First-principles data

Zr$_7$Y (No. 225) / r2SCAN / V$_{zz}$ at the Y nucleus: 0.00 ×10²¹ V/m²
Ba3FeRu2O9 (P63mc) / r2SCAN+U / V$_{zz}$ at the Fe nucleus: -0.48 ×10²¹ V/m² / electric field gradient asymmetry η at the iron nucleus: 0.00
Ga$_8$Fe$_4$Sc (No. 139) / r2SCAN / V$_{zz}$ at the Sc nucleus: 2.40 ×10²¹ V/m² / electric field gradient asymmetry η at the scandium nucleus: 0.00 / Sc quadrupolar coupling magnitude: 12.7 MHz / maximum scandium nuclear quadrupole resonance (NQR) frequency: 2.73 MHz / V$_{zz}$ at the Fe nucleus: -1.69 ×10²¹ V/m² / electric field gradient asymmetry η at the iron nucleus: 0.61
C$_7$H$_{11}$Cl$_4$N$_2$Sb (No. 15) / r2SCAN+rVV10 / V$_{zz}$ at the Sb nucleus: -10.1 ×10²¹ V/m² / electric field gradient asymmetry η at the antimony nucleus: 0.02 / Sb quadrupolar coupling magnitude: 132 MHz / maximum antimony nuclear quadrupole resonance (NQR) frequency: 39.7 MHz
Cu$_4$ZrYSi$_4$ (No. 123) / r2SCAN / V$_{zz}$ at the Cu nucleus: -0.80 ×10²¹ V/m² / electric field gradient asymmetry η at the copper nucleus: 0.27 / Cu quadrupolar coupling magnitude: 4.24 MHz / maximum copper nuclear quadrupole resonance (NQR) frequency: 2.14 MHz
BaCaGe (Pnma) / r2SCAN / V$_{zz}$ at the Ba nucleus: 7.44 ×10²¹ V/m² / electric field gradient asymmetry η at the barium nucleus: 0.41 / Ba quadrupolar coupling magnitude: 42.4 MHz / maximum barium nuclear quadrupole resonance (NQR) frequency: 21.8 MHz / V$_{zz}$ at the Ca nucleus: -0.33 ×10²¹ V/m² / electric field gradient asymmetry η at the calcium nucleus: 0.34
Rb2UO2Cl4 (C2/m) / r2SCAN+rVV10 / V$_{zz}$ at the O nucleus: 0.44 ×10²¹ V/m² / electric field gradient asymmetry η at the oxygen nucleus: 0.90 / O quadrupolar coupling magnitude: 0.270 MHz / maximum oxygen nuclear quadrupole resonance (NQR) frequency: 0.073 MHz / V$_{zz}$ at the Cl nucleus: -6.02 ×10²¹ V/m² / electric field gradient asymmetry η at the chlorine nucleus: 0.68
zirconium(IV) oxide (No. 61) / r2SCAN / V$_{zz}$ at the Zr nucleus: 6.07 ×10²¹ V/m² / electric field gradient asymmetry η at the zirconium nucleus: 0.70 / Zr quadrupolar coupling magnitude: 25.8 MHz / maximum zirconium nuclear quadrupole resonance (NQR) frequency: 7.18 MHz
AuCu$_2$Pt$_5$Y$_2$ (No. 127) / r2SCAN / V$_{zz}$ at the Y nucleus: -3.27 ×10²¹ V/m² / electric field gradient asymmetry η at the yttrium nucleus: 0.82 / V$_{zz}$ at the Cu nucleus: -6.45 ×10²¹ V/m² / electric field gradient asymmetry η at the copper nucleus: 0.45 / Cu quadrupolar coupling magnitude: 34.3 MHz / maximum copper nuclear quadrupole resonance (NQR) frequency: 17.7 MHz
GaTiSc$_2$C (No. 123) / r2SCAN / V$_{zz}$ at the C nucleus: -0.66 ×10²¹ V/m² / electric field gradient asymmetry η at the carbon nucleus: 0.00
ZrAgKTe$_3$ (No. 11) / r2SCAN+rVV10 / V$_{zz}$ at the K nucleus: 0.53 ×10²¹ V/m² / electric field gradient asymmetry η at the potassium nucleus: 0.84 / K quadrupolar coupling magnitude: 0.775 MHz / maximum potassium nuclear quadrupole resonance (NQR) frequency: 0.430 MHz / V$_{zz}$ at the Ag nucleus: -0.94 ×10²¹ V/m² / electric field gradient asymmetry η at the silver nucleus: 0.97
Au$_4$SrBa$_5$ (No. 12) / r2SCAN / V$_{zz}$ at the Sr nucleus: 0.52 ×10²¹ V/m² / electric field gradient asymmetry η at the strontium nucleus: 0.12 / Sr quadrupolar coupling magnitude: 3.80 MHz / maximum strontium nuclear quadrupole resonance (NQR) frequency: 0.633 MHz
CrCaO$_3$ (No. 15) / r2SCAN+U / V$_{zz}$ at the Ca nucleus: -1.63 ×10²¹ V/m² / electric field gradient asymmetry η at the calcium nucleus: 0.69 / Ca quadrupolar coupling magnitude: 1.61 MHz / maximum calcium nuclear quadrupole resonance (NQR) frequency: 0.328 MHz / V$_{zz}$ at the Cr nucleus: -6.79 ×10²¹ V/m² / electric field gradient asymmetry η at the chromium nucleus: 0.34
PdCr$_4$V$_5$ (No. 123) / r2SCAN / V$_{zz}$ at the Pd nucleus: -4.89 ×10²¹ V/m² / electric field gradient asymmetry η at the palladium nucleus: 0.00 / Pd quadrupolar coupling magnitude: 78.1 MHz / maximum palladium nuclear quadrupole resonance (NQR) frequency: 23.4 MHz
MgNbRu2 (P4/mmm) / r2SCAN / V$_{zz}$ at the Mg nucleus: 0.05 ×10²¹ V/m² / electric field gradient asymmetry η at the magnesium nucleus: 0.00 / Mg quadrupolar coupling magnitude: 0.245 MHz / maximum magnesium nuclear quadrupole resonance (NQR) frequency: 0.073 MHz / V$_{zz}$ at the Nb nucleus: 2.42 ×10²¹ V/m² / electric field gradient asymmetry η at the niobium nucleus: 0.00
PtPrSi (No. 109) / r2SCAN / V$_{zz}$ at the Si nucleus: 1.49 ×10²¹ V/m² / electric field gradient asymmetry η at the silicon nucleus: 0.36
Sn$_3$PdBa$_2$ (No. 69) / r2SCAN / V$_{zz}$ at the Pd nucleus: 8.10 ×10²¹ V/m² / electric field gradient asymmetry η at the palladium nucleus: 0.06 / Pd quadrupolar coupling magnitude: 129 MHz / maximum palladium nuclear quadrupole resonance (NQR) frequency: 38.8 MHz
Al$_4$GaAu$_3$Ca$_2$ (No. 115) / r2SCAN / V$_{zz}$ at the Ca nucleus: 1.39 ×10²¹ V/m² / electric field gradient asymmetry η at the calcium nucleus: 0.27 / Ca quadrupolar coupling magnitude: 1.37 MHz / maximum calcium nuclear quadrupole resonance (NQR) frequency: 0.292 MHz / V$_{zz}$ at the Ga nucleus: -6.56 ×10²¹ V/m² / electric field gradient asymmetry η at the gallium nucleus: 0.00
Cs8O3Br2 (C2/m) / r2SCAN+rVV10 / V$_{zz}$ at the Br nucleus: 0.97 ×10²¹ V/m² / electric field gradient asymmetry η at the bromine nucleus: 0.09 / Br quadrupolar coupling magnitude: 7.25 MHz / maximum bromine nuclear quadrupole resonance (NQR) frequency: 3.63 MHz
NpIn$_2$PbBr$_8$ (No. 10) / r2SCAN+U / V$_{zz}$ at the Pb nucleus: -15.3 ×10²¹ V/m² / electric field gradient asymmetry η at the lead nucleus: 0.69 / V$_{zz}$ at the In nucleus: 6.10 ×10²¹ V/m² / electric field gradient asymmetry η at the indium nucleus: 0.20 / In quadrupolar coupling magnitude: 114 MHz / maximum indium nuclear quadrupole resonance (NQR) frequency: 18.9 MHz
CrCaKCl$_6$ (No. 163) / r2SCAN+U+rVV10 / V$_{zz}$ at the K nucleus: -0.50 ×10²¹ V/m² / electric field gradient asymmetry η at the potassium nucleus: 0.00 / K quadrupolar coupling magnitude: 0.724 MHz / maximum potassium nuclear quadrupole resonance (NQR) frequency: 0.362 MHz / V$_{zz}$ at the Ca nucleus: 1.44 ×10²¹ V/m² / electric field gradient asymmetry η at the calcium nucleus: 0.00
BaCu2Al5 (Immm) / r2SCAN / V$_{zz}$ at the Ba nucleus: 7.57 ×10²¹ V/m² / electric field gradient asymmetry η at the barium nucleus: 0.32 / Ba quadrupolar coupling magnitude: 43.2 MHz / maximum barium nuclear quadrupole resonance (NQR) frequency: 22.0 MHz / V$_{zz}$ at the Cu nucleus: 0.63 ×10²¹ V/m² / electric field gradient asymmetry η at the copper nucleus: 0.82
GaIn$_2$Au$_3$ (No. 63) / r2SCAN / V$_{zz}$ at the In nucleus: -2.88 ×10²¹ V/m² / electric field gradient asymmetry η at the indium nucleus: 0.42 / In quadrupolar coupling magnitude: 53.8 MHz / maximum indium nuclear quadrupole resonance (NQR) frequency: 8.84 MHz / V$_{zz}$ at the Ga nucleus: 5.20 ×10²¹ V/m² / electric field gradient asymmetry η at the gallium nucleus: 0.49
strontium oxyorthosilicate (No. 140) / r2SCAN / V$_{zz}$ at the Si nucleus: -1.12 ×10²¹ V/m² / electric field gradient asymmetry η at the silicon nucleus: 0.00
Be$_5$Rh$_6$Ta (No. 71) / r2SCAN / V$_{zz}$ at the Ta nucleus: -1.27 ×10²¹ V/m² / electric field gradient asymmetry η at the tantalum nucleus: 0.92 / Ta quadrupolar coupling magnitude: 97.0 MHz / maximum tantalum nuclear quadrupole resonance (NQR) frequency: 18.9 MHz
MnLi$_4$SbO$_6$ (No. 5) / r2SCAN+U / V$_{zz}$ at the Mn nucleus: 6.94 ×10²¹ V/m² / electric field gradient asymmetry η at the manganese nucleus: 0.01 / Mn quadrupolar coupling magnitude: 55.4 MHz / maximum manganese nuclear quadrupole resonance (NQR) frequency: 16.6 MHz / V$_{zz}$ at the Sb nucleus: -5.93 ×10²¹ V/m² / electric field gradient asymmetry η at the antimony nucleus: 0.13
CrPbAsO$_6$ (No. 149) / r2SCAN+U / V$_{zz}$ at the As nucleus: 0.43 ×10²¹ V/m² / electric field gradient asymmetry η at the arsenic nucleus: 0.00 / As quadrupolar coupling magnitude: 3.26 MHz / maximum arsenic nuclear quadrupole resonance (NQR) frequency: 1.63 MHz / V$_{zz}$ at the O nucleus: -7.01 ×10²¹ V/m² / electric field gradient asymmetry η at the oxygen nucleus: 0.79
TaCu$_2$LaRa$_2$O$_8$ (No. 123) / r2SCAN+U / V$_{zz}$ at the Cu nucleus: -11.4 ×10²¹ V/m² / electric field gradient asymmetry η at the copper nucleus: 0.00 / Cu quadrupolar coupling magnitude: 60.6 MHz / maximum copper nuclear quadrupole resonance (NQR) frequency: 30.3 MHz / V$_{zz}$ at the Ta nucleus: -22.2 ×10²¹ V/m² / electric field gradient asymmetry η at the tantalum nucleus: 0.00
Ni$_{16}$Nb$_6$Si$_7$ (No. 225) / r2SCAN / V$_{zz}$ at the Nb nucleus: 5.14 ×10²¹ V/m² / electric field gradient asymmetry η at the niobium nucleus: 0.00 / Nb quadrupolar coupling magnitude: 39.8 MHz / maximum niobium nuclear quadrupole resonance (NQR) frequency: 6.63 MHz
CNTS (No. 5) / r2SCAN / V$_{zz}$ at the Cu nucleus: -1.50 ×10²¹ V/m² / electric field gradient asymmetry η at the copper nucleus: 0.51 / Cu quadrupolar coupling magnitude: 7.96 MHz / maximum copper nuclear quadrupole resonance (NQR) frequency: 4.15 MHz / V$_{zz}$ at the Ni nucleus: 6.41 ×10²¹ V/m² / electric field gradient asymmetry η at the nickel nucleus: 0.44
ZnCdS$_2$ (No. 122) / r2SCAN / V$_{zz}$ at the Cd nucleus: 2.41 ×10²¹ V/m² / electric field gradient asymmetry η at the cadmium nucleus: 0.00 / V$_{zz}$ at the Zn nucleus: -0.58 ×10²¹ V/m² / electric field gradient asymmetry η at the zinc nucleus: 0.00 / Zn quadrupolar coupling magnitude: 1.71 MHz / maximum zinc nuclear quadrupole resonance (NQR) frequency: 0.513 MHz
MgZnMn4S8 (C2/m) / r2SCAN / V$_{zz}$ at the Mg nucleus: -0.33 ×10²¹ V/m² / electric field gradient asymmetry η at the magnesium nucleus: 0.35 / Mg quadrupolar coupling magnitude: 1.61 MHz / maximum magnesium nuclear quadrupole resonance (NQR) frequency: 0.470 MHz / V$_{zz}$ at the Zn nucleus: -0.98 ×10²¹ V/m² / electric field gradient asymmetry η at the zinc nucleus: 0.09